Computed values

r²SCAN run on WO₃ in P2₁/c, Mg incorporated on the W sublattice (Mg_{W}) (remark: this charge state isn't settled) finished: local moment on the Mg atom (charge +1, in its PAW sphere) = 0.00 μB, local moment on the Mg atom (charge -1, in its PAW sphere) = 0.00 μB